formula & space group & case & functional & remark & result \\
\hline
Co2PdPt4 & #107 & - & MACE-MPA-0 (machine-learned potential) & - & elastic tensor component C44 95.33 GPa; Poisson's ratio (Voigt–Reuss–Hill average) 0.342; longitudinal sound velocity vl (polycrystalline) 4.576 km/s; isotropic aggregate VS 2.244 km/s; θD from elastic constants 308.1 K \\
FeNi7B4 & #35 & sheared by +4.5% between the [001] and [010] axes & PBEsol+SOC & - & net magnetic moment μ 0.15 μ_B/atom \\
MgSc3O & #221 & - & SevenNet-0 (machine-learned potential) & without LO-TO splitting & highest-frequency Γ mode without LO–TO splitting 399 cm⁻¹ \\
Al6TeO12 & #148 & - & MACE-MPA-0 (machine-learned potential) & - & E_f -2.65 eV per atom \\